First-principles data

[DFT-HSE06] BaGaPtSn2 in I4mm: E_f = -0.77 eV/atom
[DFT-r2SCAN] fluorite-type strontium fluoride, relaxed from Pnma: E_f = -4.26 eV/atom [observed: formation enthalpy -289 kcal/mol (298 K)]
[DFT-HSE06] SeSiY2 in P4/mmm (remark: doubtful: it includes the strain energy of another functional's geometry): E_f = -1.50 eV/atom
[DFT-PBEsol] Br4Ca in P-1: E_f = -1.40 eV/atom
[r²SCAN+SOC] As2Ca4HI in R-3m: E_f = -1.33 eV/atom
[MACE-MPA-0 (machine-learned potential)] AlB4Zn in P6/mmm: E_f = 0.12 eV/atom
[DFT-r2SCAN] cadmium gallium telluride (CdGa2Te4) in R-3m (remark: doubtful: it includes the strain energy of another functional's geometry): E_f = -0.38 eV/atom
[SOGGA] CaAl2Se4 in I-4 (remark: doubtful: it relaxed to a cell whose proportions differ from the given one's by over 8%): E_f = -1.08 eV/atom
[DFT-r2SCAN] ordered GaP0.4Sb0.6 in Imm2: E_f = -0.30 eV/atom
[DFT (LDA)] RbBa2TaO5 in Immm (remark: doubtful: it includes the strain energy of another functional's geometry): E_f = -2.97 eV/atom
[SevenNet-l3i5 (machine-learned potential)] Cu4MgTa in F-43m: E_f = 0.04 eV/atom
[DFT-r2SCAN] AlF6Sc in R-3: E_f = -4.05 eV/atom
[PET-OMAD-S (machine-learned potential)] AgAl3AuSr in P63/mmc: E_f = -0.41 eV/atom
[RPA@r²SCAN] B2PbS2Se2 in C2: E_f = -0.49 eV/atom
[MACE-MPA-0 (machine-learned potential)] AgRhTe2 in R-3m: E_f = -0.24 eV/atom
[DFT-r2SCAN] PbSnSrTe3 in Imm2: E_f = -0.91 eV/atom